DFT results

Compound	Case	Method	Remark	Thermochemical threshold energy at 0 K [eV]
the gas-phase dissociative electron attachment e⁻ + CHF2CH2 → CHF2⁻ + CH2	parent molecule: 2,2-difluoroethyl radical	PBE0-D3(BJ)//ωB97X-D3(BJ)	not checked against measurements	3.83